When butanethiol adsorbed on amorphous SiO2 with 4.1 OH per nm² (1.45 nm² cell) is calculated with transition-state theory on ωB97M-V//r2SCAN+rVV10 (remark: not checked against measurements; one patch of a glass that a learned potential made; the slab has a lower form), the molecular desorption activation energy from the local Arrhenius slope at 250 °C is 0.82 eV, the decadic logarithm of the molecular desorption rate constant in s⁻¹ at 150 °C is 7.6, the decadic logarithm of the molecular desorption rate constant in s⁻¹ at 250 °C is 9.5, the decadic logarithm of the molecular desorption rate constant in s⁻¹ at 350 °C is 10.8 and the decadic logarithm of the molecular desorption rate constant in s⁻¹ at 450 °C is 11.7.